## Mg2Sc3Ag3 [P-1], neutral Mg-on-Ag antisite (8-fold site), 32-atom cell
r²SCAN results
D(E) averaged from about 0.4 eV below to about 0.4 eV above EF: 0.756 states/eV per atom

## MgAu5Al2 [#65]
LDA results
D(E) averaged from about 0.4 eV below to about 0.4 eV above EF: 0.244 states/eV per atom

## CoPdZnO4 [#74]
SOGGA results
D(E) averaged from about 0.4 eV below to about 0.4 eV above EF: 0.401 states/eV per atom

## AuSnAs [#156], Bi substitutional on Sn, site fraction 1/9
HSE06 results
D(E) averaged from about 0.4 eV below to about 0.4 eV above EF: 0.418 states/eV per atom

## MnFe2Ni2 [#166], Ga substitutional on Fe, site fraction 1/14
r²SCAN results
D(E) averaged from about 0.4 eV below to about 0.4 eV above EF: 0.746 states/eV per atom
spin polarization ratio near the Fermi energy: -57.04 %
M_tot per cell: 73.37 μ_B
highest spin magnetic moment among all atomic sites: 3.676 μ_B

## Hf4S5Se2Te [Cm], As substituting for S (site 2 of 5), 1 in 20
rVV10 results
D(E) averaged from about 0.4 eV below to about 0.4 eV above EF: 0.118 states/eV per atom

## Nb4SiC2 [#63], neutral missing Nb atom (16-fold site), 42-atom simulation cell
HSE06 results
D(E) averaged from about 0.4 eV below to about 0.4 eV above EF: 0.309 states/eV per atom

## ordered Hf0.5Ti1.5IrAl8 [#107]
PBEsol+D3(BJ)-ATM results
D(E) averaged from about 0.4 eV below to about 0.4 eV above EF: 0.438 states/eV per atom
ΔH_mix relative to Hf2IrAl8 (P4/mmm) and Ti2IrAl8 (P4/mmm): 2.213 meV/atom